{"formula": "U2AmO6", "sg": "P2", "xc": "r2SCAN+U", "electron effective mass m* [m0]": 7.60}
{"formula": "La2MnNi4Ge3", "sg": "P-4m2", "xc": "r2SCAN meta-GGA", "second-order elastic constant C11 [GPa]": 195, "second-order elastic constant C12 [GPa]": 56.1, "second-order elastic constant C13 [GPa]": 95.4, "second-order elastic constant C33 [GPa]": 153, "second-order elastic constant C44 [GPa]": 47.6, "second-order elastic constant C66 [GPa]": 30.0}
{"formula": "Rb2Ag2GeS4", "sg": "C2/c", "xc": "r2SCAN+rVV10", "distance to the convex hull [meV/atom]": 0.0, "cohesion energy [eV per atom]": 3.51, "calculated density [g/cm^3]": 4.22, "lab value": "Rb2Ag2GeS4 (monoclinic): density 4.159 g/cm³ (calculated from X-ray cell)"}
{"formula": "Na4Cr3VSe8", "sg": "R-3m", "xc": "r2SCAN meta-GGA", "Cr–Se nearest-neighbor distance [angstrom]": 2.57, "V–Se nearest-neighbor distance [angstrom]": 2.59, "Na–Se nearest-neighbor distance [angstrom]": 2.95}
{"formula": "Na3CePu3S8", "sg": "R-3m", "xc": "r2SCAN+rVV10", "density of states effective mass for electrons [m0]": 19, "conduction-band effective DOS at 300 K [cm^-3]": 2e+21, "energy separation to the next conduction band of the same spin [eV]": 0.04, "E_CBM(opposite spin) − E_CBM [eV]": 0.27, "effective mass of a hole (m*h) [m0]": 12, "density-of-states mass md* for holes [m0]": 11}
{"formula": "Nb3WS6", "sg": "P6322", "xc": "r2SCAN meta-GGA", "bulk modulus K [GPa]": 118}
{"formula": "Ca3FeCl8", "sg": "C222", "xc": "r2SCAN+U+rVV10", "c-axis hole effective mass [m0]": 6.1, "hole effective mass along [100] [m0]": 11}
{"formula": "Sc2Ru3Ga", "sg": "R-3m", "case": "99Ru Mössbauer spectrum", "xc": "r2SCAN meta-GGA", "δ(Ru) relative to metallic Ru [mm/s]": 0.00, "Ru quadrupole coupling constant [mm/s]": -0.57, "EFG tensor eigenvalue Vzz for Ru [×10²¹ V/m²]": -7.38, "Ru quadrupolar asymmetry parameter ηQ": 0.71}
{"formula": "VCrRhIr", "sg": "Pmmm", "xc": "r2SCAN meta-GGA", "absorptive part of the interband relative permittivity at 0.5 eV": 74, "absorptive part of the interband relative permittivity at 0.75 eV": 68, "absorptive part of the interband relative permittivity at 1 eV": 72, "absorptive part of the interband relative permittivity at 1.25 eV": 65, "absorptive part of the interband relative permittivity at 1.5 eV": 54, "absorptive part of the interband relative permittivity at 2 eV": 40}
{"formula": "Cs2Li2TiSe4", "sg": "C222", "xc": "r2SCAN+rVV10 shifted to the HSE06 gap", "refractive index extrapolated to infinite wavelength": 2.12, "ion-clamped dielectric constant": 4.47, "optical constant n at 589 nm": 2.25, "optical anisotropy Δn in the long-wavelength limit": 0.015, "birefringence value (Δn) at λ = 589 nm": 0.024, "Abbe no.": 10}
{"formula": "Sr3Ni4Zn2", "sg": "C2/m", "xc": "r2SCAN meta-GGA", "L* value": 78, "a*": 0.00, "CIELAB yellow-blue coordinate b*": 2, "C*ab": 2}
{"formula": "C11H9N3O2", "sg": "P21", "xc": "HSE06 hybrid DFT", "computed min. direct gap [eV]": 2.47, "computed band gap in the presence of spin-orbit coupling [eV]": 2.32}
{"formula": "NaCaMgCrSi4O12", "sg": "C2", "xc": "r2SCAN+U", "site-resolved magnetic moment (Cr) [Bohr magnetons]": 2.45}
{"formula": "TiCo6Ga5", "sg": "Cmmm", "xc": "r2SCAN meta-GGA", "product of resistivity and electron mean free path along the least favourable axis [×10⁻¹⁶ Ω m²]": 50.8}
{"formula": "Pt2Ag13", "sg": "P-1", "xc": "r2SCAN meta-GGA", "minimum Pt–Pt interatomic distance [angstrom]": 2.82, "Pt–Ag nearest-neighbor distance [angstrom]": 2.83, "minimum Ag–Ag interatomic distance [angstrom]": 2.84}
{"formula": "Fe2MnGa", "sg": "Immm", "xc": "r2SCAN meta-GGA", "minimum Fe–Fe interatomic distance [angstrom]": 2.55, "Mn–Ga nearest-neighbor distance [angstrom]": 2.55}